First-principles data

| Compound | Space group | Case | Functional | Result |
|---|---|---|---|---|
| BaBO3 | No. 1 | - | PBEsol | lowest zone-centre optic mode frequency (negative when imaginary) 51.91 cm^-1; mean clamped-ion dielectric constant 2.987; static refractive index n(0) averaged over directions 1.728 |
| CsLi2P | No. 166 | - | PBEsol | lowest zone-centre optic mode frequency (negative when imaginary) 38.30 cm^-1; orientation-averaged phonon thermal conductivity at 300 K 2.219 W/m·K; phonon thermal conductivity perpendicular to the c-axis at 300 K 2.992 W/m·K; c-axis κ_lat at 300 K 0.672 W/m·K; mean phonon thermal conductivity κ_ph at 300 K, excluding phonon-isotope scattering 2.260 W/m·K |
| HfPtPd2 | P4/mmm | - | HSE06 | lowest zone-centre optic mode frequency (negative when imaginary) 101.4 cm^-1 |
| TiRe3S5Te3 | No. 156 | - | r2SCAN+D3(BJ) | lowest zone-centre optic mode frequency (negative when imaginary) 15.96 cm^-1 |
| Ti2WRh3 | No. 123 | - | PBEsol | lowest zone-centre optic mode frequency (negative when imaginary) 73.44 cm^-1 |
| CuAgGeS2Te | No. 8 | +1.5% biaxial strain in the (010) plane | PET-MAD-S 1.6 (machine-learned potential) | lowest zone-centre optic mode frequency (negative when imaginary) 40.61 cm^-1 |
| Sr4Te3 | No. 166 | -2% uniaxial strain along [11-20] | PBEsol | lowest zone-centre optic mode frequency (negative when imaginary) 38.06 cm^-1 |
| B5N4P | No. 82 | +1.6% uniaxial strain along [001] | r2SCAN | lowest zone-centre optic mode frequency (negative when imaginary) 511.1 cm^-1; orientation-averaged phonon thermal conductivity at 300 K 161.4 W/m·K; phonon thermal conductivity perpendicular to the c-axis at 300 K 159.1 W/m·K; c-axis κ_lat at 300 K 165.9 W/m·K; mean phonon thermal conductivity κ_ph at 300 K, excluding phonon-isotope scattering 186.0 W/m·K |